Calculated properties

r²SCAN predicts that the bcc Mo(110) / 10.7 O atoms per nm² / bcc Mo(110) junction (listed from the bottom up, close-packed rows parallel) (remark: an idealized interface) has a Q_Bader/A of the O of -12.7 e/nm².
transition-state theory on rev-vdW-DF2//r2SCAN+rVV10 gives the reaction O-H* + Ti(NMe2)4 → O-Ti(NMe2)3* + HNMe2 (Ti(NMe2)4 = tetrakis(dimethylamido)titanium) at a full inhibitor layer of bis(dimethylamino)dimethylsilane (bound by SiMe2(NMe2)2 + H* → SiC4H12N* + C2H7N; 2.1 per nm²) on amorphous SiO2 with 4.1 OH/nm² (supercell area 1.45 nm², p_gas = 10 Pa) (remark: not checked against measurements; an unconfirmed saddle; one patch of a glass that a learned potential made; the slab has a lower form; with estimated vibrations) an Ea(from adsorbed state, 250 °C) in the Arrhenius rate law of 0.64 eV, a log10 of the surface reaction rate constant relative to the adsorbed state, k in s⁻¹, T = 250 °C of 5.1, a decadic logarithm of the reverse reaction rate constant, k in s⁻¹, at 250 °C of 11.8 and a log10 γ (γ = reaction probability per collision) at 250 °C of -8.7.